Computed values

| compound | system | theory | remark | result |
|---|---|---|---|---|
| monoclinic HfO$_2$($\bar{1}$11) hydroxylated to 2.3 bridged and 2.3 terminal OH groups/nm² | surface O atom (bonded to Hf, and to Co of the adsorbate; accepting an H bond from O; 0.1 Å below the adsorbate-free surface's top heavy atom) beside the adsorbed product of the step O-H* + CoCp2 → O-Co(C5H5)* + CpH, coverage 0.76 per nm² | r²SCAN on r²SCAN+rVV10 geometries | the product may have lower forms | net Bader charge of the oxygen atom in the ground state -1.15 e |
| clean surface of Al$_2$O$_3$ in the amorphous phase | surface O atom (bonded to 2 Al, and to Al of the adsorbate; 0.3 Å below the adsorbate-free surface's top heavy atom) beside intact adsorbed AlCl3, coverage 0.90 per nm² | r²SCAN on r²SCAN+rVV10 geometries | one small patch, and a learned potential made the glass; partly dissociated, with a bond stretched by over 18%; a bond of the surface opens | net Bader charge of the oxygen atom in the ground state -1.66 e; net Bader charge of the core-ionized oxygen atom, core-hole charge included -0.96 e |